Computed values

Task: estimate the HSE06 result for IrPt3Si8 (Pm-3m, No. 221).
Answer: density of electronic states g(E) within roughly 0.4 eV on either side of the Fermi level 0.112 states/eV per atom

Q: What does PBEsol+U give for Mg2Sr (I4_1/amd, No. 141)?
A: The density of electronic states g(E) within roughly 0.4 eV on either side of the Fermi level is 0.755 states/eV per atom.

As measured, PtMn (P4/mmm) has an ordered moment of 4.3 μB (for Mn, atomically ordered).
Task: estimate the PBEsol result for PtMn (P4/mmm, No. 123).
Answer: density of electronic states g(E) within roughly 0.4 eV on either side of the Fermi level 0.631 states/eV per atom and largest on-site spin moment 3.499 μ_B

Task: estimate the PBEsol result for CoNiGaHg (Pmmm, No. 47).
Answer: density of electronic states g(E) within roughly 0.4 eV on either side of the Fermi level 0.730 states/eV per atom and largest normal-mode wavenumber at the simulation cell's Brillouin-zone center 257.4 cm-1

Q: What does LDA give for Ta5W (Cmmm)?
A: The density of electronic states g(E) within roughly 0.4 eV on either side of the Fermi level is 1.125 states/eV per atom.

Q: What does HSE06 give for Pt2In (P-1, No. 2)?
A: The density of electronic states g(E) within roughly 0.4 eV on either side of the Fermi level is 0.279 states/eV per atom.

Task: estimate the PBEsol result for Cd7Se5Te2 (R-3m, No. 166).
Answer: density of electronic states g(E) within roughly 0.4 eV on either side of the Fermi level 0.252 states/eV per atom

Q: What does PBEsol give for HfInN2 (P4/mmm, No. 123)?
A: The density of electronic states g(E) within roughly 0.4 eV on either side of the Fermi level is 0.275 states/eV per atom, the G_VRH is 81.70 GPa, the VRH Young's modulus is 216.5 GPa, the largest normal-mode wavenumber at the simulation cell's Brillouin-zone center is 500.2 cm-1, the E_mix (ref. HfN and InN, both Fm-3m) is 201.7 meV per atom and the νH is 0.325.

Q: What does HISS give for Sr2Pt2Ga (C2/m)?
A: The density of electronic states g(E) within roughly 0.4 eV on either side of the Fermi level is 0.341 states/eV per atom.

Task: estimate the PBEsol result for Hf3ZrV4Sn4 (Amm2, No. 38).
Answer: density of electronic states g(E) within roughly 0.4 eV on either side of the Fermi level 0.686 states/eV per atom and largest normal-mode wavenumber at the simulation cell's Brillouin-zone center 281.0 cm-1

Q: What does r2SCAN+rVV10 give for cubic Fe3O4 (at 15 GPa)?
A: The density of electronic states g(E) within roughly 0.4 eV on either side of the Fermi level is 0.418 states/eV per atom and the spin polarization ratio near the Fermi energy is -98.21 %.

Task: estimate the LDA result for TaSi5Mo2Ru4 (I4/mmm, No. 139).
Answer: density of electronic states g(E) within roughly 0.4 eV on either side of the Fermi level 0.477 states/eV per atom